Compound & Space group & Method & Bulk modulus [GPa] & observed \\
\hline
MnIr3 & I4/mmm & r²SCAN & 286 & - \\
NaCl-type ytterbium(II) telluride & - & r²SCAN+rVV10 & 45 & bulk modulus 46 GPa \\
Ba3MgGe2 & #72 & r²SCAN & 26 & - \\
Y5Rh & C2/m & r²SCAN & 48 & - \\